Q: What does DFT-LDA give for RuCo2NiSi2 in P3m1?
A: The average volume per atom is 11 Å³ per atom.

Q: What does SevenNet-l3i5 (machine-learned potential) give for SmSb2O4Cl in P4/mmm?
A: The elastic constant C44 is 13.64 GPa, the ν (Hill average) is 0.303, the speed of sound (longitudinal, polycrystalline) is 4.291 km s⁻¹, the speed of sound (shear waves, polycrystal) is 2.282 km s⁻¹ and the Debye temperature from elastic constants is 298.7 K.

Q: What does HSE06 hybrid DFT give for aluminum diboride in No. 191 (uniaxial strain ε = +1% along [1-100])?
A: The D(E) averaged from about 0.2 eV below to about 0.2 eV above EF is 0.106 states/eV per atom, the energy difference ΔE with respect to the unstrained lattice is 1.490 meV per atom and the applied uniaxial stress (σ > 0 for tension) is 5.909 GPa.

Task: estimate the DFT (PBEsol) result for BaGa4O7 in No. 31 ((001) biaxial strain, ε = -0.5%).
Answer: average volume per atom 14 Å³ per atom

Task: estimate the rSCAN result for h-boron nitride (uniaxial strain ε = -2.4% along [1-100]).
Answer: effective mass of electrons 0.54 m_0

Q: What does r2SCAN meta-GGA give for HgZn3S4 in No. 156 ((0001) biaxial strain, ε = +1%)?
A: The lattice strain Δd/d0 of the (0001) planes is -0.669 %.

Task: estimate the DFT-LDA result for Sr4Hg3Ga in Pmm2.
Answer: average volume per atom 29 Å³ per atom

Q: What does AM05 give for LiSr2AgP2 in No. 187 (fixed LiBa2AgP2 cell)?
A: The G_Hill is 27.06 GPa, the isotropic Young's modulus in the Voigt–Reuss–Hill (VRH) scheme is 63.48 GPa, the elastic constant C11 is 85.69 GPa, the elastic constant C12 is 23.08 GPa and the elastic constant C13 is 6.95 GPa.

Task: estimate the MACE-MPA-0 (machine-learned potential) result for Ca3InNSb2 in No. 71.
Answer: E_f -0.8 eV per atom

Q: What does HSE06+BSE give for ytterbium(II) bromide in No. 58?
A: The n at 589 nm including e–h interaction is 1.987.

Q: What does GW (G₀W₀@r2SCAN) give for orthorhombic AgCNS?
A: The calculated smallest valence-to-conduction band gap at the same k-point is 3.914 eV.

Q: What does MACE-MPA-0 (machine-learned potential) give for Ga2Al2B3P7 in No. 160?
A: The softest optical mode frequency at q = 0 (negative if unstable) is 49.58 cm^-1.